Cr2VMg2O8 (space group Cmce, orthorhombic) by r2SCAN => largest spin moment on one atom 1.920 μB